Calculated properties

Cu2 Ni7 [No. 162] was studied in DFT-PBEsol, where its total magnetic moment per atom equals 0.40 μ_B/atom.
Ca1 S3 Sn2 [No. 139] was studied in PET-OMAD-S (machine-learned potential), where its bulk modulus B equals 58 GPa.
Gd3 O1 Sn1 [No. 221] was studied in optPBE-vdW, where its D(E) averaged from about 0.2 eV below to about 0.2 eV above E_F equals 1.532 states/eV per atom, its spin polarisation of the electronic states near the Fermi level equals -48.06 % and its highest spin moment of any atom equals 6.746 μB.
C4 Si1 Ta1 Ti2 [No. 156] was studied in hybrid DFT (HSE06), where its computed band-gap energy equals 0.00 eV.